Cd3Al2Ge3O12 garnet: theory against experiment

### Density
| source | value | notes |
|---|---|---|
| r2SCAN meta-GGA | 6.02 g/cm³ | calculated |
| r2SCAN+rVV10 | 6.08 g/cm³ | calculated |
| experiment | 5.97 g/cm³ | garnet, powder, buoyancy in n-octane |